Computed values

Formula	Space group	Case	Method	Result
ordered TaVSe1.5S0.5Te2	-	nanosheet	GGA-PBEsol	calculated band gap 0.00 eV
tetragonal ordered Sn0.5Ge0.5O2	I-4	-	PBE+D3	calculated smallest direct gap 2.961 eV
double perovskite Sc2MnNiO6	-	-	PBE+U	net magnetic moment 0.50 μB/atom
Ni2CuAl3	P4mm	-	PW91	density of states within about 0.2 eV of the Fermi level 0.357 states/eV per atom